{"formula": "Ca8Mn5Ti3O23", "sg": "Pmm2", "xc": "HSE", "computed band gap [eV]": 0.0}
{"formula": "Na3Ni(AsO4)(CO3)", "sg": "P21/m", "xc": "HSE", "computed band gap [eV]": 5.2}
{"formula": "MgPuO4", "sg": "P21/c", "xc": "HSE", "computed band gap [eV]": 2.2}
{"formula": "La3N2", "sg": "P-3m1", "xc": "HSE", "computed band gap [eV]": 0.0}
{"formula": "Ra3TiNb2O9", "sg": "C2/m", "xc": "r²SCAN+U", "computed band gap [eV]": 0.0}
{"formula": "Ca4Cu3Zn2P5", "sg": "P63/mmc", "xc": "HSE", "computed band gap [eV]": 0.6}
{"formula": "Ba4BiTe3", "sg": "Pm-3m", "xc": "HSE", "computed band gap [eV]": 0.0}
{"formula": "Ba6GeO2", "sg": "C2/m", "xc": "HSE", "computed band gap [eV]": 0.0}